| crystal | symmetry | functional | calculated minimum direct band gap [eV] | observed |
|---|---|---|---|---|
| Cu2O | No. 224 | GW (G0W0 from PBEsol) | 1.302 | band gap 2.1 eV (cuprite) |